We ran PET-MAD-S 1.6 (machine-learned potential) on IrCuMgGa (I-4m2) and found that its bulk modulus is 142 GPa.